DFT results

With HSE06 hybrid DFT, we obtain for the Co interstitial in silicon (charge +1, spin 1, about Td symmetry, nucleus: Si with 4 Si at 2.35 to 2.36 Å, 4.52 Å from the atom with the most spin, mean of 12 alike) a net spin on the atom (in its Voronoi cell) of 0.006 electrons, a net s spin on the atom (in its PAW sphere) of 0.001 electrons and a net p spin on the atom (in its PAW sphere) of 0.002 electrons.